Computed values

formula & space group & system & method & remark & total magnetic moment per cell [Bohr magnetons] & largest on-site spin moment [Bohr magnetons] \\
\hline
PdSi₃P₄ & I-42m, #121 & point defect V(P)⁰, 32 atoms/cell & DFT-r2SCAN & doubtful & 0.183 & 0.033 \\
Al₇P₂As₃Sb₂ & R3m, #160 & point defect V(P)⁰ (site 2 of 2), 56 atoms/cell & DFT-PBEsol & doubtful & 0.282 & 0.019 \\
alpha-V2O5 & Pmmn & Rh substituting for V, 1 in 8 & DFT-PBEsol & - & 2 & 0.810 \\
TlHgAsS₃ & Cmce, #64 & point defect Cd(Tl), 25% Cd-doped & DFT-r2SCAN & doubtful & 0.111 & 0.037 \\